Task: estimate the PET-OMat-S (machine-learned potential) result for Fe2MnNi (I4/mmm, tetragonal).
Answer: atomic volume 11.3 Å^3/atom